| compound | symmetry | method | surface energy γ [J/m2] |
|---|---|---|---|
| Ti₆BaO₁₃(111) slab | P1̄ | DFT (r2SCAN) | 0.87 |